Computed values

When a (10-10)-oriented wurtzite boron phosphide surface (No. 186) (5.5 Å film) is calculated with DFT-LDA, the ionization energy is 5.62 eV.

We ran GGA-PBEsol on a (100)-oriented tetragonal As2 Ga3 Sb1 surface (No. 119) (8.2 Å film) and found that its ionization energy is 4.66 eV.

When a 2D slab of monoclinic Mo1 S6 Se2 W3 (No. 8) (2 layers) is calculated with PBE+D3(BJ) (remark: doubtful), the ionization energy is 4.79 eV.

When a 2D slab of monoclinic zinc tungstate (ZnWO4) (No. 15) (1 layer) is calculated with GGA-PBE, the ionization energy is 7.65 eV.